Formula  Symmetry  System  Theory  E_vac − E_VBM [eV]
orthorhombic Ca3C3Cl2 (130)  Cmcm, #63  top layer Cl, then Ca, from the bulk band edges  r²SCAN  3.51
orthorhombic GeO2 (010)  Pna2_1, #33  top layer O, then Ge, O and O, from the bulk band edges  r²SCAN  10.16
BaB2S4  R-3c  (0001) surface, ending in Ba over 3 S, from the bulk band edges  HSE06  7.61
rhombohedral Mg2ScNbO6 (11-20)  R3, #146  top layer O, then O and O, from the bulk band edges  r²SCAN  7.35